| formula | system | functional | remark | highest zone-center phonon frequency [cm⁻¹] |
|---|---|---|---|---|
| B19 PtTi | +1.5% [001] uniaxial strain | HSE | without LO-TO splitting | 262 |